We ran r2SCAN+rVV10 on the band of the bend of OH bonded to Hf and Si (mixed with the Si-O stretch of OH bonded to Si; bend of OH bonded to Si; the higher in wavenumber of 2 such; 2 modes per cell) at the reacting site before the step Hf-O-H* + SiH(NMe2)3 → Hf-O-SiH(NMe2)2* + HNMe2 (earlier: HfCl4 binds at O-H and loses Cl as HCl, then H2O replaces the grafted group's Cl with OH, releasing HCl (three times)) on α-cristobalite SiO₂(101) with a single-silanol density of 4.9 nm⁻² (in-plane cell area of 1.6 nm²) (remark: such values missed their lab check in r2SCAN+rVV10) and found that its intensity-weighted ⟨ν̃_harm⟩ is 1004 1/cm.